First-principles data

GaN, point defect W_i by DD-RSH-CAM (remark: a lower state may be missing; spin-orbit coupling matters here, and is left out; less sure for a partly filled d or f shell; this method missed its lab check) -> transition level ε(3+/4+) measured from the VBM 1.45 eV, transition level ε(3+/4+) measured down from the CBM 2.18 eV, transition level ε(2+/3+) measured from the VBM 2.00 eV, transition level ε(2+/3+) measured down from the CBM 1.63 eV, transition level ε(0/2+) measured from the VBM 3.24 eV, transition level ε(0/2+) measured down from the CBM 0.39 eV
LiIrAl2 [Fm-3m], r2SCAN structure by r²SCAN + Boltzmann transport with a constant mean free path (remark: not checked against measurements) -> transverse ordinary magnetoresistance Δρ/ρ0 (three-axis mean, B × mean free path = 100 T·nm) 0.41 %, transverse ordinary magnetoresistance Δρ/ρ0 (three-axis mean, B × mean free path = 1000 T·nm) 16 %, longitudinal orbital magnetoresistance Δρ/ρ at Bℓ = 100 T nm, averaged over three axes 0.28 %, longitudinal orbital magnetoresistance Δρ/ρ at Bℓ = 1000 T nm, averaged over three axes 11 %